Formula  Space group  Functional  DOS near EF (about ±0.4 eV) [states/eV per atom]
Zr4AlN3  No. 194  DFT-r2SCAN  0.252